First-principles data

r²SCAN gives the (11-20) As1 Cs1 Zn1 surface [P-6m2] (4.2 Å slab) an ionization potential of 3.04 eV.